Calculated properties

| formula | case | method | remark | ¹⁷O quadrupolar coupling constant C_Q [MHz] | η$_{Q}$ |
|---|---|---|---|---|---|
| a-InGaO (In:Ga = 1:5) | O atom (neighbours Ga at 1.81 Å (which has 4 O), Ga at 1.88 Å (5 O), In at 2.16 Å (5 O); 2.51 Å from the defect) at an O vacancy holding one H (charge -1; as H on metal; the missing O was bonded to 1 In and 2 Ga; nearest metals Ga at 1.3 Å, Ga at 2.0 Å, In at 2.2 Å, Ga at 3.5 Å and Ga at 3.6 Å) | HSE06 on r2SCAN geometries | such values missed their lab check; a learned potential made the glass; metals trap two of the electrons, and in HSE06 such forms are almost never as stable as charge +1 | 5.74 | 0.52 |